Computed values

Formula  Space group  Functional  Remark  Mixing enthalpy with respect to C2/m Cu<sub>8</sub>Ti<sub>3</sub> and C2/m Cu<sub>8</sub>Pt<sub>3</sub> [meV per atom]
Cu8Ti2Pt  C2/m  optPBE-vdW  doubtful: it includes the strain energy of another functional's geometry  -0.896